formula, symmetry, system, theory, result
CN₃Ta₂W₂, "P3m1, No. 156", -, optB88-vdW, density of states within about 0.2 eV of the Fermi energy 0.250 states/eV per atom
WO3, Cmcm, +2.4% biaxial strain in the (010) plane, PBE, average of the two in-plane principal stresses (tension taken as positive) 7.458 GPa